rev-vdW-DF2 predicts that adsorbed CHCN on W(110) has a nearest-neighbour C_ads–W_surf distance of 2.16 Å, a nearest-neighbour N_ads–W_surf distance of 2.08 Å, a C–H bond length in the adsorbate of 1.10 Å, an intra-adsorbate C–C bond length of 1.47 Å and a C–N bond length in the adsorbate of 1.38 Å.